DFT results

| formula | symmetry | theory | remark | ΔEf [eV/atom] |
|---|---|---|---|---|
| trigonal Hf2ZrCN2 | P3m1 | r²SCAN | - | -1.69 |
| tetragonal InGa2Sb3 | I-4m2 | PBE+D3(BJ) | - | -0.09 |
| AlTaCN | P3m1 | LAK | doubtful: it includes the strain energy of another functional's geometry | -0.62 |
| cubic rubidium hexafluorogermanate | - | GGA-PBEsol | - | -2.79 |
| cubic LiNi2Sn | Fm-3m | MACE-MPA-0 (machine-learned potential) | - | -0.28 |
| Ga2AlPN2 | I-4m2 | GGA-PBEsol | - | -0.64 |
| tetragonal BPS4 (boron thiophosphate) | I-4 | GGA-PBEsol | - | -0.33 |
| cubic ordered Sr0.75Ca0.25 | Pm-3m | GGA-PBEsol | - | 0.01 |
| tetragonal Ti2PtAl | P4/mmm | r²SCAN | - | -0.65 |
| trigonal HfZr2CN2 | P3m1 | GGA-PBEsol | - | -1.63 |
| monoclinic ordered Mg3Sb1.5As0.5 | Cm | PET-OMAD-S (machine-learned potential) | - | -0.43 |
| trigonal RuRh | P-3m1 | r²SCAN | - | -0.01 |
| AgCuSn | F-43m | GGA-PBE | - | 0.05 |
| rhombohedral BeZnSeTe | R3m | GGA-PBEsol | - | -0.53 |
| SrMgGe | P-6m2 | GGA-PBE | - | -0.40 |
| GaAlP2 | P-4m2 | PW91 | - | -0.55 |